Computed values

Calculations on SrGeN2 (P21/c) with HSE yield a computed minimum direct band gap of 4.01 eV, a crystallographic density D_x of 5.15 g/cm3 and an energy above the convex hull of competing phases of 25 meV per atom.

Calculations on Re4Os2Ir (#11) with r²SCAN yield a crystallographic density D_x of 21.76 g/cm3, an energy above the convex hull of competing phases of 16 meV per atom, a cohesive energy (E_coh) of 7.81 eV atom⁻¹ and a N(E_F) of 0.58 per eV per atom.